Simulation summary

KGeTaS5 (P-1, triclinic) was studied in r²SCAN, where its elastic constant (C11) equals 20.3 GPa, its elastic constant (C12) equals 11.6 GPa, its elastic constant (C13) equals 17.0 GPa, its elastic constant (C22) equals 72.0 GPa, its elastic constant (C23) equals 11.1 GPa and its elastic constant (C33) equals 37.8 GPa.
Rb6AgCl8 (R-3) was studied in r2SCAN+rVV10, where its volume equals 31.5 Å³ per atom.